Calculated properties

crystal; symmetry; case; theory; result; observed
elpasolite Rb2KGaF6; No. 225; -; HSE; "cell length a 8.885 angstrom; volumetric mass density 3.729 g cm⁻³; mean nearest-neighbour (NN) spacing 2.219 angstrom"; a = 8.807 Å (cubic Fm-3m)
Y2C3N6; No. 12; under biaxial strain of -3% in the (001) plane; HSE; "cell length a 13.87 angstrom; b 3.678 angstrom; unit cell dimension c 5.250 angstrom; volumetric mass density 3.708 g cm⁻³; mean nearest-neighbour (NN) spacing 1.418 angstrom; minimum distance from C to its nearest neighbors 1.198 angstrom"; -
As2SSe2; No. 166; -; r²SCAN+D3(BJ); "cell length a 3.710 angstrom; unit cell dimension c 27.71 angstrom; volumetric mass density 5.127 g cm⁻³; mean nearest-neighbour (NN) spacing 2.618 angstrom; minimum distance from Se to its nearest neighbors 2.599 angstrom; first-shell Se bond distance (max.) 2.599 angstrom"; -
Hg3Se2Te; No. 25; -; GGA-PBEsol; "cell length a 4.429 angstrom; b 13.30 angstrom; unit cell dimension c 6.242 angstrom; volumetric mass density 8.012 g cm⁻³; mean nearest-neighbour (NN) spacing 2.686 angstrom"; -
GaAlTeS; P3m1; -; r²SCAN+D3(BJ); "cell length a 3.839 angstrom; unit cell dimension c 8.156 angstrom; volumetric mass density 4.089 g cm⁻³; mean nearest-neighbour (NN) spacing 2.459 angstrom; average bond length from Te to its 3 closest atoms 2.603 angstrom"; -
FeRh2Pb; No. 139; -; r²SCAN; "cell length a 4.177 angstrom; unit cell dimension c 7.178 angstrom; volumetric mass density 12.43 g cm⁻³; mean nearest-neighbour (NN) spacing 2.753 angstrom; average bond length from Pb to its 12 closest atoms 2.820 angstrom"; -
BeZnS2; No. 115; under biaxial strain of -1.5% in the (001) plane; r²SCAN; "cell length a 3.556 angstrom; unit cell dimension c 5.265 angstrom; volumetric mass density 3.456 g cm⁻³; mean nearest-neighbour (NN) spacing 2.172 angstrom; minimum distance from Zn to its nearest neighbors 2.300 angstrom; first-shell Zn bond distance (max.) 2.300 angstrom"; -
ordered Mg0.2Zn0.8Se0.6Te0.4; No. 160; under biaxial strain of -2% in the (0001) plane; HSE; "cell length a 4.103 angstrom; unit cell dimension c 52.47 angstrom; volumetric mass density 5.066 g cm⁻³; mean nearest-neighbour (NN) spacing 2.519 angstrom; minimum distance from Te to its nearest neighbors 2.593 angstrom; first-shell Te bond distance (max.) 2.786 angstrom"; -